Simulation summary

Iron-57 Mössbauer spectra of lithium niobium iron silicide (LiNbFeSi) [F$\bar{4}$3m] was studied in r2SCAN meta-GGA, where its isomer shift at Fe nuclei relative to bcc Fe equals -0.08 mm/s and its Fe quadrupole splitting equals 0.00 mm/s.